Simulation summary

compound	case	theory	remark	thermodynamic threshold energy at 0 K [eV]
gas-phase electron-impact dissociative ionization e + CF<sub>3</sub>CHF → CF<sub>3</sub>CF⁺ + H + 2e	parent molecule: 1,2,2,2-tetrafluoroethyl radical	PBE0-D3(BJ)//ωB97X-D3(BJ)	not checked against measurements	14.45
ion-pair production in the gas phase (e + Pt(CO)<sub>2</sub>(PF<sub>3</sub>) → Pt(CO)<sub>2</sub>⁺ + PF<sub>3</sub>⁻ + e)	-	r2SCAN-D4//ωB97X-D3(BJ)	not checked against measurements	10.67
dissociative ionization of gaseous RhH(CO)<sub>3</sub> into Rh(CO)<sub>3</sub> + H⁺ + 2 e⁻ by electron impact	-	PBE0-D3(BJ)//ωB97X-D3(BJ)	not checked against measurements	16.55
dissociative ionization of gaseous WOCl<sub>4</sub>(OH<sub>2</sub>) into WOCl<sub>3</sub>(OH<sub>2</sub>) + Cl⁺ + 2 e⁻ by electron impact	-	B2GP-PLYP-D3(BJ)//ωB97X-D3(BJ)	not checked against measurements	15.62